Simulation summary

r²SCAN+rVV10 gives Ba3Ga2As4 (C2/m) a ΔE_f of -1.02 eV/atom.

r²SCAN+rVV10 predicts that triclinic C8H22I6N2 (P-1) has a ΔE_f of -0.24 eV/atom.